Computed values

Pt4Ni5 (I4/mmm) | DFT-r2SCAN | atomic volume 12.9 A^3/atom
ScMg2Ir2 (Cmmm) | DFT-r2SCAN | C_abs/V of a small sphere in water (400–700 nm) 22 μm²/μm³ | C_abs/V of a small sphere in water (700–1350 nm) 4.0 μm²/μm³
ZnCoMn2N (P4/mmm) | DFT-r2SCAN | Co quadrupolar coupling constant CQ (absolute value) 58.2 MHz | highest zero-field quadrupole resonance frequency of the Co nuclei 12.5 MHz | Vzz(Zn) -0.45 ×10²¹ V/m² | asymmetry parameter of the electric field gradient at Zn 0.00 | Zn quadrupolar coupling constant CQ (absolute value) 1.34 MHz | highest zero-field quadrupole resonance frequency of the Zn nuclei 0.402 MHz
Co5SrP3 (Cmcm) | DFT-r2SCAN | N(EF) 0.35 per eV per atom
Mo3VNb4 (Pmmm) | DFT-r2SCAN | bulk modulus B0 196 GPa
Ni4TmAs2 (P42/mnm) | DFT-r2SCAN | energy width ΔE of the hyperbolic window 0.00 eV | average interband dielectric loss factor ε″ over the 800–2500 nm band 41
C4H14MnN8O6 (P-1) | r²SCAN+rVV10 | 300 K effective density of valence-band states NV 5.6e+20 cm^-3 | separation of the two highest valence bands in the VBM spin channel 0.47 eV | depth of the opposite-spin valence-band top below the VBM 1.59 eV
Mg2YCa (P4/mmm) | DFT-r2SCAN | nearest-neighbour Y–Mg distance 3.30 Å | nearest-neighbour Ca–Mg distance 3.44 Å
CrTa5 (C2/m) | DFT-r2SCAN | mean Ta Bader volume 17.6 Å³ | mean Cr Bader volume 13.9 Å³
Ni12CrGe3 (P4/mmm) | DFT-r2SCAN | elastic modulus c11 295 GPa | elastic modulus c12 169 GPa | elastic modulus c13 170 GPa | elastic modulus c33 290 GPa | elastic modulus c44 123 GPa | elastic modulus c66 123 GPa
SrSn(AsO4)2 (C2/m) | DFT-r2SCAN | electron effective mass for density of states calculations 0.46 m_e | conduction-band effective DOS at 300 K 7.9e+18 cm^-3 | spacing of the two lowest CBs 2.38 eV | effective mass (holes) 2.5 m_e | effective hole mass for density of states calculations 3.4 m_e | 300 K effective density of valence-band states NV 1.6e+20 cm^-3
RhTiSrP2 (I-4m2) | DFT-r2SCAN | average interband dielectric loss factor ε″ over the 800–2500 nm band 17
Zn6AgMg2 (C2/m) | DFT-r2SCAN | C_abs/V of a small sphere in water (400–700 nm) 8.0 μm²/μm³ | C_abs/V of a small sphere in water (700–1350 nm) 2.9 μm²/μm³
Pu2HgF7 (Cmmm) | DFT-r2SCAN | atomic volume 19.8 A^3/atom
InMgBi2O6 (R3) | r²SCAN shifted to the HSE06 gap | n(E ⊥ c) at 589 nm 2.71 | index of refraction for c-polarized light (589 nm) 2.32
ZrMn2Ge4O12 (P4/nbm) | r²SCAN+U | B/G ratio 2.21 | longitudinal acoustic velocity 6.77 km/s | transverse elastic wave velocity vt 3.60 km/s | average sound velocity 4.02 km/s | θD 523 K | theoretical minimum κL 1.5 W/mK